First-principles data

| compound | symmetry | case | functional | remark | result |
|---|---|---|---|---|---|
| RuCo2NiSi8 | P4/mmm | at 4 GPa | DFT-PBEsol | - | volume 12.9 Å^3/atom |
| Ge₂As₂Te₅ | P3̄m1, trigonal | - | rev-vdW-DF2 | - | volume 27.6 Å^3/atom |
| Hg5S3Se2 | R-3m | - | WC | doubtful: it includes the strain energy of another functional's geometry | E_f -0.08 eV/atom |
| HfZr₂TiO₈ | Pmm2, orthorhombic | - | DFT-PBEsol | - | lattice parameter along the a axis 3.544 Å; cell length b 4.992 Å; lattice parameter c 7.033 Å; theoretical density 7.164 g/cm3; average nearest-neighbor distance 2.130 Å; shortest O nearest-neighbour distance 2.087 Å |